DFT results

| compound | symmetry | case | method | energy above hull after full Li removal [meV per atom] |
|---|---|---|---|---|
| CoLiP3O9 | P2_1 | element: Li | r2SCAN+U | 64 |
| FeCaLiF6 | P4_2/m | element: Li | r2SCAN meta-GGA | 27 |
| Cr2Al3LiO8 | Imm2 | element: Li | r2SCAN+U | 142 |
| RhMnLiO4 | Imma | element: Li | r2SCAN meta-GGA | 179 |